Simulation summary

- tetragonal LaIrCoP2 (space group I-4m2, tetragonal): PET-OMat-S (machine-learned potential) Voigt–Reuss–Hill shear modulus 29.38 GPa, E_VRH 81.31 GPa, C11 221.1 GPa, C12 92.32 GPa, C13 84.92 GPa, C33 128.4 GPa
- tetragonal IrO2 (space group P4_2/mnm, tetragonal), Na incorporated on the Ir sublattice (Na_Ir), 1 in 8: DFT-PBEsol density of states N(E) averaged over approximately E_F ± 0.4 eV 0.526 states/eV per atom
- monoclinic Ti8N3O (space group C2/m, monoclinic), neutral Ti interstitial (Ti_i), 36-atom cell: DFT (r2SCAN) largest displacement magnitude among host-lattice atoms 0.240 angstrom
- trigonal Cr3N (space group P312, trigonal): PBEsol+DMFT long-time d-shell moment in the paramagnet (maximum over sites) 0.379 μB, maximum instantaneous local moment of a d shell 2.063 μB
- monoclinic Ga5AlN3Sb3 (space group Cm, monoclinic), neutral Al-on-Sb antisite defect (Al_Sb) (site 2 of 2), 36-atom cell: AM05 calculated energy separation between the highest filled and lowest empty states 0.017 eV
- (110)-oriented tetragonal ZrPd2In surface (space group P4/mmm, tetragonal), 9.6 Å film: vdW-DF3-opt2 (remark: doubtful: it includes the strain energy of another functional's geometry) surface formation energy 1.23 J m⁻²
- (001)-oriented orthorhombic FeRh2Al8 surface (space group Immm, orthorhombic), 16.0 Å film: PBEsol+DMFT (remark: not the ground state) long-time d-shell moment in the paramagnet (maximum over sites) 0.692 μB, maximum instantaneous local moment of a d shell 1.814 μB, mass enhancement m*/m 1.612
- delafossite AgInO2 (space group R-3m), Ru substituting for Ag, 1 in 7: DFT-PBEsol calculated energy separation between the highest filled and lowest empty states 0.000 eV